[EAM (force field)] hexagonal nickel (Ni) (space group P63/mmc, hexagonal), initial symmetry P63/mmc: energy relative to the fcc structure = 10.59 meV/atom
[EAM (force field)] tetragonal silver (Ag) (space group I4/mmm, tetragonal): energy relative to the fcc structure = 36.31 meV/atom
[RPBE] hexagonal aluminum (Al) (space group P6/mmm, hexagonal) (remark: doubtful: it includes the strain energy of another functional's geometry): energy relative to the fcc structure = 121.3 meV/atom
[MACE-MPA-0 (machine-learned potential)] body-centered cubic platinum: energy relative to the fcc structure = 98.67 meV/atom